DFT results

non-crystalline HfO₂ carrying 6.7 OH per nm² of surface, surface O atom (bonded to 3 Hf, and to Si of the adsorbate; 3.5 Å below the adsorbate-free surface's top heavy atom) beside intact adsorbed SiH3Cl, 0.84 nm⁻² coverage; r2SCAN ΔSCF on r2SCAN+rVV10 geometries (remark: its lab check passed, but had no case like this; one small patch, and a learned potential made the glass; at best metastable, as a reacted form is lower); O 1s binding energy (referenced to the vacuum level of the adsorbate-free surface, calibrated to one measured line): 535.29 eV; ΔE_B(O 1s) relative to the substrate line: 0.94 eV; O 1s XPS shift due to initial-state effects, measured from the substrate's own peak: 0.79 eV; relaxation contribution to the O 1s chemical shift with respect to the substrate peak: 0.15 eV
clean (111) surface of copper, O atom (in Cl2MoO; bonded to Mo) of the adsorbed product of the step MoO2Cl2 → MoOCl2* + O*, 1.14 nm⁻² coverage; r2SCAN ΔSCF on r2SCAN+rVV10 geometries (remark: its lab check passed, but had no case like this; not fully relaxed in its magnetic state; the product may have lower forms); O 1s core-level binding energy (CLBE, Fermi-level reference, aligned to one measured peak): 530.38 eV
Si₃N₄(0001) (β phase, OH: 6.0 nm⁻², NH: 6.0 nm⁻²), surface O atom (bonded to Si, and to B of the adsorbate; accepting 2 H bonds from N; 0.1 Å below the adsorbate-free surface's top heavy atom) beside intact adsorbed BCl3, 0.67 nm⁻² coverage; r2SCAN ΔSCF on r2SCAN+rVV10 geometries (remark: its lab check passed, but had no case like this; the surface is metastable, as it has a lower form; a bond of the surface opens); O 1s binding energy (referenced to the vacuum level of the adsorbate-free surface, calibrated to one measured line): 537.27 eV
clean (110) surface of tungsten, O atom (bonded to 3 W of the surface) of reacted SOCl2 (split into S (on W), O (on W) and 2 × Cl (on W)), 0.88 nm⁻² coverage; r2SCAN ΔSCF on r2SCAN+rVV10 geometries (remark: its lab check passed, but had no case like this; other products may be lower); O 1s core-level binding energy (CLBE, Fermi-level reference, aligned to one measured peak): 530.51 eV
amorphous SiO₂ with 4.1 F atoms/nm², surface O atom (bonded to Si, and to O of the adsorbate; 2.0 Å below the adsorbate-free surface's top heavy atom) beside adsorbed atomic O, 0.69 nm⁻² coverage; PBEsol ΔSCF on r2SCAN+rVV10 geometries (remark: its lab check passed, but had no case like this; one small patch, and a learned potential made the glass; the surface is metastable, as it has a lower form; a bond of the surface opens; less sure, as electrons probably drifted into a level that the hole pulls down); O 1s binding energy (referenced to the vacuum level of the adsorbate-free surface, calibrated to one measured line): 539.59 eV; ΔE_B(O 1s) relative to the substrate line: 0.82 eV
chlorinated α-phase Al₂O₃(0001) bearing 5.1 terminal chlorine (Cl) and 5.1 bridging OH groups per nm², surface O atom (bonded to 3 Al, and to Zr of the adsorbate; 2.4 Å below the adsorbate-free surface's top heavy atom) beside the adsorbed product of the step O-H* + Zr(NMe2)4 → O-Zr(NMe2)3* + HNMe2, 0.73 nm⁻² coverage; r2SCAN ΔSCF on r2SCAN+rVV10 geometries (remark: its lab check passed, but had no case like this; the product may have lower forms); O 1s binding energy (referenced to the vacuum level of the adsorbate-free surface, calibrated to one measured line): 538.18 eV; ΔE_B(O 1s) relative to the substrate line: 0.06 eV; O 1s XPS shift due to initial-state effects, measured from the substrate's own peak: 0.54 eV; relaxation contribution to the O 1s chemical shift with respect to the substrate peak: -0.48 eV
hydroxylated anatase TiO2(001), with 4.7 terminal OH per nm², O atom (in C2H5O; bonded to C, and to Ti of the surface; accepting an H bond from O) of the adsorbed product of the step OH* + EtOH → OEt* + H2O, coverage 0.78 per nm²; PBEsol ΔSCF on r2SCAN+rVV10 geometries (remark: the real surface's full reconstruction is left out; the product may have lower forms); O 1s binding energy (referenced to the vacuum level of the adsorbate-free surface, calibrated to one measured line): 536.90 eV; ΔE_B(O 1s) relative to the substrate line: 1.21 eV
(OH + H)/Si(100)-(2×1) (one pair per dimer, all OH on one side of the row), surface O atom (bonded to H and Si, and to Si of the adsorbate; donating an H bond to O; 0.1 Å below the adsorbate-free surface's top heavy atom) beside intact adsorbed SiH2, 0.85 nm⁻² coverage; r2SCAN ΔSCF on r2SCAN+rVV10 geometries (remark: its lab check passed, but had no case like this; the surface is metastable, as it has a lower form; at best metastable, as a reacted form is lower); O 1s binding energy (referenced to the vacuum level of the adsorbate-free surface, calibrated to one measured line): 537.83 eV